First-principles data

formula; symmetry; system; method; remark; result
TiSnS4; No. 82; -; DFT (PBEsol); -; lowest Γ-point phonon frequency excluding acoustic modes (imaginary reported as negative) 72.92 cm^-1
BaSr3SeTe3; No. 38; biaxial ε∥ = +2%, (010) plane; r2SCAN meta-GGA; doubtful; effective mass of electrons 0.39 m₀